Calculated properties

PBE gives an ultrathin sheet of CuCoSeTe (lattice parameters set to FeCoSeTe values) a net magnetization of 0.62 μB per atom.
r2SCAN predicts that Sc2BiCoO6 (space group Cc) has a net magnetization of 0.00 μB per atom.
LDA+U gives cadmium manganese sulfide (Cd₄MnS₅) (space group R3m) a net magnetization of 0.50 μB per atom.
PBEsol gives iron cobalt telluride (Fe₅CoTe₆) (space group P3̄m1) a net magnetization of 0.85 μB per atom.
TPSS gives BaMnPBi (space group I4/mmm) a net magnetization of 0.00 μB per atom.
revPBE predicts that the Cu-Co-Ni compound Cu₃Co₂Ni (space group P3̄m1) has a net magnetization of 0.56 μB per atom.
PBE gives the Hf-Ta-Mo-Cr compound Hf₂Ta₂Mo₅Cr₃ (space group P6₃/mmc) a net magnetization of 0.00 μB per atom.
PBE predicts that Ag3Cu2CoSn2 (space group R3m) has a net magnetization of 0.17 μB per atom.
PBE gives the Mn-Fe-Ni compound Mn₂FeNi (space group P2/m) ((001)-plane biaxial strain: -0.8%) (remark: doubtful) a net magnetization of 0.48 μB per atom.
WC gives alpha-Cr₂O₃ ((101̄0)-plane biaxial strain: -1%) a net magnetization of 0.00 μB per atom.
PBE gives chromium molybdenum nitride (CrMoN₂) (space group P3̄m1) (P3̄m1 configuration, 62% heteroatomic pairs) (remark: doubtful) a net magnetization of 0.06 μB per atom.
LAK predicts that the Rh-Co compound RhCo (space group R3̄m) ((112̄0)-plane biaxial strain: +3.6%) has a net magnetization of 1.56 μB per atom.